First-principles data

Compound; Functional; Result
Σ7 (321)[-111] symmetric tilt grain boundary in diamond-cubic Si; r²SCAN; shortest Si-Si distance 2.30 Å
(114)[1-10] symmetric tilt grain boundary in C11b WSi2; r²SCAN; "minimum Si-Si distance 2.33 Å; shortest Si-W contact 2.45 Å; minimum W-W distance 3.04 Å"